{"formula": "LaAsP4", "sg": "P21/m", "xc": "strained cells' stresses (r²SCAN)", "longitudinal modulus used as AMSET input [GPa]": 100}
{"formula": "MgHg2Te3", "sg": "Cc", "xc": "strained cells' stresses (r²SCAN+rVV10)", "longitudinal modulus used as AMSET input [GPa]": 59}
{"formula": "In1 Na1 O2", "sg": "R-3m", "xc": "strained cells' stresses (r²SCAN)", "longitudinal modulus used as AMSET input [GPa]": 190}
{"formula": "Ag2 B1 Ga1 S4", "sg": "I-4", "xc": "strained cells' stresses (r²SCAN)", "longitudinal modulus used as AMSET input [GPa]": 109}
{"formula": "CdAlAsSe", "sg": "R3m", "case": "temperature: 300, bands: hse06, carriers: electrons, doping: 19", "xc": "strained cells' stresses (r²SCAN+rVV10)", "longitudinal modulus used as AMSET input [GPa]": 102}
{"formula": "Be1 Te4 Zn3", "sg": "I-42m", "case": "temperature: 900, bands: hse06, carriers: electrons, doping: 19", "xc": "strained cells' stresses (r²SCAN+rVV10)", "longitudinal modulus used as AMSET input [GPa]": 93}
{"formula": "half-Heusler ScNiSb", "sg": "F-43m", "xc": "strained cells' stresses (r²SCAN)", "longitudinal modulus used as AMSET input [GPa]": 213}
{"formula": "Bi4 Cd1 Se7", "sg": "P2_1/m", "case": "temperature: 900, bands: hse06, carriers: electrons, doping: 19", "xc": "strained cells' stresses (r²SCAN+rVV10)", "longitudinal modulus used as AMSET input [GPa]": 65}
{"formula": "Pt2 Se3 Tl1", "sg": "P-3m1", "case": "temperature: 900, bands: hse06, carriers: holes, doping: 19", "xc": "strained cells' stresses (r²SCAN+rVV10)", "longitudinal modulus used as AMSET input [GPa]": 73}
{"formula": "Be1 Cd1 Se2", "sg": "I-42d", "case": "temperature: 600, bands: hse06, carriers: electrons, doping: 19", "xc": "strained cells' stresses (r²SCAN+rVV10)", "longitudinal modulus used as AMSET input [GPa]": 105}
{"formula": "BiCuTe2", "sg": "Pnma", "xc": "strained cells' stresses (r²SCAN+rVV10)", "longitudinal modulus used as AMSET input [GPa]": 67}
{"formula": "Nb1 Pd2 Sc1 Sn2", "sg": "R3m", "xc": "strained cells' stresses (r²SCAN)", "longitudinal modulus used as AMSET input [GPa]": 201}